Computed values

We ran optB86b-vdW on orthorhombic Li₄CoN₂ (Immm) and found that its density of states within about 0.2 eV of the Fermi level is 0.549 states/eV per atom, its spin polarisation near the Fermi level is 17.18 % and its largest spin moment on one atom is 1.526 μB. We ran PBEsol+DMFT on tetragonal Y₆Fe₄AgAu (I4/mmm) and found that its largest lasting moment of a d shell in the paramagnet is 1.165 μB, its largest instantaneous moment of a d shell is 2.026 μB and its mass enhancement of the quasiparticles is 2.146. We ran MACE-MPA-0+D3(BJ) (machine-learned potential) on orthorhombic BiSbOTe₂ (Cmc2₁) (remark: without LO-TO splitting) and found that its highest zone-center phonon is 401 cm-1. We ran PET-OMat-S (machine-learned potential) on tetragonal LaPtPdAl₂ (P4/nmm) and found that its elastic constant C44 is 26.67 GPa, its Poisson's ratio (Hill average) is 0.423, its longitudinal speed of sound in a polycrystal is 3.901 km/s, its transverse speed of sound in a polycrystal is 1.423 km/s and its elastic Debye temperature is 177.8 K.